I1 La1 S4 Ti2 [No. 123] by DFT (PBEsol) -> ΔEf -1.45 eV atom⁻¹
Mo3 Nb1 Se8 [No. 25] by DFT-LDA (remark: doubtful: it includes the strain energy of another functional's geometry) -> ΔEf -0.75 eV atom⁻¹
Ni1 Si4 Zr3 [No. 6] by DFT (PBE) (remark: doubtful: it includes the strain energy of another functional's geometry) -> ΔEf -0.63 eV atom⁻¹
ordered NiGe0.5Si0.5 [No. 11] by DFT (PBEsol) (remark: doubtful: it includes the strain energy of another functional's geometry) -> ΔEf -0.47 eV atom⁻¹
ordered InAs0.5P0.5 [No. 115] by DFT (r2SCAN) -> ΔEf 0.05 eV atom⁻¹
CdHg2Se3 [C222] by DFT (PBEsol) (remark: doubtful: it includes the strain energy of another functional's geometry) -> ΔEf -0.31 eV atom⁻¹
Hf2 Se6 Ti1 [No. 164] by r2SCAN+D3(BJ) (remark: doubtful: it includes the strain energy of another functional's geometry) -> ΔEf -1.44 eV atom⁻¹
O2 Sn1 Zn1 [No. 99] by DFT-LDA -> ΔEf -1.35 eV atom⁻¹